Y<sub>2</sub>AsSb [P3m1, no. 156], at 6 GPa by MACE-MPA-0 (machine-learned potential) → mean atomic volume 25.7 Å^3/atom
carbon disulfide (CS<sub>2</sub>) [Cmce, no. 64], +1.5% biaxial strain in the (010) plane by HSE06+D3 → mean atomic volume 29.9 Å^3/atom
Ti<sub>2</sub>HfZrRh<sub>12</sub> [I4/mmm, no. 139] by r2SCAN → mean atomic volume 14.6 Å^3/atom
K<sub>4</sub>Pb<sub>4</sub>As<sub>2</sub>SbP [Cm, no. 8] by r2SCAN → mean atomic volume 34.1 Å^3/atom